DFT results

orthorhombic magnesium gallate (MgGa2O4) [Cmcm, No. 63] by HSE06 -> calculated direct gap Eg,dir 4.866 eV
tetragonal CuScZnZr [P4mm, No. 99] by HSE06 -> total magnetic moment per atom 0.33 μ_B/atom
tetragonal GaIn2P3 [I-4m2, No. 119] by HSE06 -> calculated band gap Eg 1.63 eV
Ag2CdGeSeSTe2 [Cm] by BLYP (remark: doubtful: it includes the strain energy of another functional's geometry) -> enthalpy of formation -0.24 eV per atom
tetragonal NbTa5 [P4/mmm, No. 123] by MACE-MPA-0 (machine-learned potential) -> atomic volume 18.3 Å³/atom
tetragonal Ag3GaSr [I4mm, No. 107] by r2SCAN -> enthalpy of formation -0.23 eV per atom
Lu2Hf2O7 [C2/m] by PBEsol -> directional harmonic mean hole mass ⟨1/mh*⟩⁻¹ 1.651 m0, shear modulus (VRH average) 26.85 GPa, E_Hill 74.76 GPa, Poisson's ratio (Hill) 0.392, polycrystalline longitudinal sound velocity 4.354 km s⁻¹
SrAs2Sc2O7 [R32] by PBEsol -> εs 7.6
hexagonal CSi5 [P-6m2, No. 187], uniaxial [1-100] strain of -1% by r2SCAN -> min. optical phonon freq. at Γ (imag. as negative) 74.13 1/cm
tetragonal In2P4SnZn [I-42m, No. 121] by LDA -> bulk modulus K 74 GPa
tetragonal C6PbSi5 [P-4m2, No. 115] by r2SCAN+D3(BJ) -> electron band mass 0.33 m0
BeCdSn2P4 [I-4] by GLLB-SC (remark: doubtful) -> electron band mass 0.15 m0
monoclinic I6LuSb [C2, No. 5], ε_biax = +1% in the (001) plane by rVV10 (remark: without LO-TO splitting) -> highest phonon wavenumber at q = 0 (without LO–TO splitting) 150 1/cm
cubic CrRu3 [Pm-3m, No. 221] by r2SCAN -> density of electronic states g(E) within roughly 0.2 eV on either side of the Fermi level 0.991 states/eV per atom, mean Fermi velocity ⟨vF⟩ 4.713 10⁵ m/s
orthorhombic BiInSb2Se6 [Imm2, No. 44] by MS-B86bl (remark: doubtful: it includes the strain energy of another functional's geometry) -> enthalpy of formation -0.04 eV per atom
AgRhCo4Al6 [I4/mmm] by PET-OMat-S (machine-learned potential) -> shear modulus (VRH average) 73.23 GPa, E_Hill 190.6 GPa, highest Γ-point phonon frequency of the simulation cell 363.8 1/cm, ΔH_mix relative to RhCo2Al3 (P4/mmm) and AgCo2Al3 (P4/mmm) 24.30 meV atom⁻¹, Poisson's ratio (Hill) 0.301, polycrystalline longitudinal sound velocity 6.234 km s⁻¹
tetragonal Ag2AuS4TiTl [P-42m, No. 111] by r2SCAN -> atomic volume 25.6 Å³/atom
monoclinic S2Sc4SeSi [P2/m, No. 10] by PBEsol -> atomic volume 18.4 Å³/atom
Sc6InN7 [Immm] by r2SCAN -> min. optical phonon freq. at Γ (imag. as negative) 107.9 1/cm
orthorhombic AgInSc2 [Pmmm, No. 47] by MACE-MPA-0 (machine-learned potential) -> min. optical phonon freq. at Γ (imag. as negative) 84.58 1/cm
Sr2AlNbO6 [I4/m] by MS1 (remark: doubtful) -> directional harmonic mean hole mass ⟨1/mh*⟩⁻¹ 1.166 m0
monoclinic MgNb2S6 [C2/m, No. 12] by MACE-MPA-0 (machine-learned potential) (remark: doubtful: it relaxed to a cell whose proportions differ from the given one's by over 8%) -> enthalpy of formation -0.79 eV per atom
orthorhombic Al3AuRu2 [Cmmm, No. 65] by HSE06 -> atomic volume 13.8 Å³/atom
trigonal S4Se6Sn4Ti [P3m1, No. 156], ε_biax = +1.5% in the (0001) plane by SevenNet-l3i5+D3(BJ) (machine-learned potential) (remark: without LO-TO splitting) -> highest phonon wavenumber at q = 0 (without LO–TO splitting) 307 1/cm